Calculated properties

When LaYScAlO6 in R3 is calculated with vdW-DF-C09 (remark: doubtful: the cell and its end members may not have kept one structure), the energy of mixing from La2ScAlO6 and Y2ScAlO6 in the R-3 structure is 9.524 meV/atom.